{"formula": "an interstitial O2 molecule in amorphous InGaZnO4 of low density (5.53 g/cm³)", "case": "at a site beside a void where it rests at charge 0 as a triplet O2 molecule, with O bonded to no metal, and O bonded to no metal", "xc": "DD-PBE0", "remark": "a learned potential made the glass; not checked against measurements, and a related check on crystals missed; one site in one model", "effective U parameter (correlation energy) [eV]": -0.51}
{"formula": "Si vacancy near the interface of SiO2 on 4H-SiC(11-20)", "case": "4H-SiC side of interface 2, depth 6.8 Å, site with 4 C neighbors", "xc": "hybrid DFT (HSE06)", "remark": "one site in one model; the defect moves or rebonds away from this site; this method missed its lab check", "defect effective U parameter centered on charge state +1 [eV]": 0.70, "defect effective U parameter centered on charge state 0 [eV]": 0.07, "defect effective U parameter centered on charge state -1 [eV]": 0.33}